Relaxed structures from a DFT study of a free-standing (001) film of 6 cation layers cut from polar orthorhombic (Pca21) HfO2; polar axis c, with 2 HF taken up on each face per 26 Å² cell, faces named by its polarization as cut

They can include metastable forms, forms that only their symmetry keeps from distorting, and reference structures, such as a clean host or a free molecule. Many lattices were held, and may come from another functional. Learned potentials proposed many of the starting structures, and made any amorphous part.

A film (4 F, 4 H, 12 Hf and 24 O atoms), relaxed in r2SCAN+rVV10:
44
Lattice="5.0147 0 0 0 5.2247 0 0 0 30" pbc="T T F"
H 0.838 1.697 7.011
H 4.18 4.309 7.011
F 2.198 0.403 7.07
F 2.818 3.015 7.069
O 0.273 2.358 7.437
O 4.745 4.97 7.437
Hf 3.613 1.379 8.297
Hf 1.404 3.991 8.297
O 2.285 2.414 9.422
O 2.732 5.026 9.423
O 4.778 1.183 9.952
O 0.239 3.796 9.952
Hf 1.078 2.229 11.078
Hf 3.939 4.841 11.078
O 2.494 0.976 12.011
O 2.524 3.589 12.011
O 0.017 0.829 12.473
O 5 3.441 12.473
Hf 3.571 2.189 13.401
Hf 1.446 4.801 13.401
O 2.822 0.555 14.504
O 2.194 3.167 14.504
O 4.703 2.132 15.11
O 0.314 4.744 15.11
Hf 3.956 0.5 16.214
Hf 1.061 3.113 16.214
O 2.492 1.858 17.138
O 2.524 4.472 17.137
O 0.017 1.714 17.605
O 4.999 4.328 17.606
Hf 1.439 0.463 18.541
Hf 3.574 3.073 18.526
O 2.748 1.511 19.67
O 2.26 4.11 19.653
O 0.238 0.291 20.203
O 4.792 2.904 20.18
Hf 3.952 1.348 21.329
Hf 1.086 3.921 21.317
F 2.274 0.322 22.098
O 2.782 2.963 22.183
O 0.309 2.351 22.581
H 3.375 3.592 22.619
F 4.718 4.96 22.562
H 1.005 1.825 22.989

A film (4 F, 4 H, 12 Hf and 24 O atoms), relaxed in r2SCAN+rVV10:
44
Lattice="5.0147 0 0 0 5.2247 0 0 0 30.4" pbc="T T F"
H 1.599 0.853 6.976
H 3.406 3.465 6.976
O 2.222 0.259 7.406
O 2.782 2.871 7.406
F 0.229 2.314 7.912
F 4.775 4.926 7.912
Hf 3.554 1.314 8.682
Hf 1.451 3.927 8.682
O 2.259 2.335 9.811
O 2.746 4.948 9.811
O 4.756 1.15 10.352
O 0.249 3.763 10.352
Hf 1.055 2.188 11.478
Hf 3.95 4.8 11.478
O 2.483 0.928 12.395
O 2.521 3.541 12.394
O 0.015 0.797 12.878
O 4.989 3.409 12.878
Hf 3.557 2.145 13.791
Hf 1.447 4.758 13.791
O 2.873 0.466 14.871
O 2.13 3.077 14.869
O 4.638 2.149 15.531
O 0.367 4.761 15.532
Hf 3.955 0.469 16.611
Hf 1.05 3.081 16.611
O 2.482 1.818 17.523
O 2.523 4.43 17.523
O 0.015 1.685 18.007
O 4.991 4.298 18.007
Hf 1.443 0.426 18.923
Hf 3.563 3.038 18.923
O 2.756 1.464 20.05
O 2.25 4.077 20.05
O 0.239 0.276 20.59
O 4.769 2.889 20.589
Hf 3.96 1.298 21.719
Hf 1.048 3.91 21.719
F 2.269 0.299 22.489
F 2.739 2.912 22.489
O 0.277 2.353 22.994
O 4.731 4.965 22.995
H 0.9 1.758 23.424
H 4.107 4.37 23.424
